Computed values

monoclinic hafnium oxide, Mg–W complex (Mg_{Hf}–W_{Hf}), charge -1, spin 1/2, about C1 symmetry, nucleus: O with 1 W at 1.93 Å and 2 Hf at 2.13 to 2.17 Å, 1.93 Å from the atom with the most spin by r2SCAN on HSE06 geometries => oxygen-17 quadrupole coupling constant (QCC) -2.41 MHz, site spin magnetisation (Voronoi-cell integration) 0.034 electrons